According to revTPSS, CsCl-type PtSc has a density of 11.42 g/cm³ and a states at Fermi level of 0.61 per eV per atom. At the DFT (r2SCAN) level, the (21-31) surface plane of calcium diboride (P6/mmm) shows a surface energy of 0.93 J/m2. At the DFT (r2SCAN) level, Ga4Ge3O24PbSb4 (Pmm2) shows a density of 6.83 g/cm³, an energy above competing phases of 27 meV/atom and a cohesive energy of 4.60 eV/atom. At the DFT (r2SCAN) level, Al2CTe (P41212) shows a bulk modulus of 89 GPa. According to DFT (r2SCAN), ilmenite-type ZnGeO3 (R-3) has a density of 6.26 g/cm³ and a cohesive energy of 4.53 eV/atom. According to DFT (r2SCAN), RbPd2P2 (C2/c) has a bulk modulus of 40 GPa. At the Boltzmann equation in PET-MAD, on a structure that the potential relaxed and DFT didn't level, yttrium disilicate (C2/m) (temperature: 300) shows a mean lattice thermal conductivity at 300 K by the Boltzmann equation in a learned potential of 8.57 W/(m K), a lattice thermal conductivity in its best direction at 300 K by the Boltzmann equation in a learned potential of 11.15 W/(m K), a lattice thermal conductivity in its worst direction at 300 K by the Boltzmann equation in a learned potential of 6.55 W/(m K), a ratio of the best direction's lattice thermal conductivity to the worst's at 300 K by the Boltzmann equation in a learned potential of 1.70, a mean lattice thermal conductivity with one isotope of each element at 300 K by the Boltzmann equation in a learned potential of 8.59 W/(m K) and a mean width of the phonons, as a share of their frequency, at 300 K by the Boltzmann equation in a learned potential of 1.74 %. At the phonons alone in r²SCAN, at 300 K level, ScMg3B8 (P6/mmm) shows a mean free path of electrons at 300 K in r2SCAN of 22.5 nm. At the DFT (r2SCAN) level, AgScSe2 (R-3m) shows a magnetic moment of 0.00 μB/atom. According to r²SCAN+U, chromium dioxide (Pbca) has a shear modulus of 107 GPa and a Young's modulus of 275 GPa. According to hybrid DFT (HSE06), AuSbTe (P213) has a calculated band gap of 0.00 eV. According to DFT-PBEsol, Be3V2Zn (P63/mmc) has a bulk modulus of 165 GPa.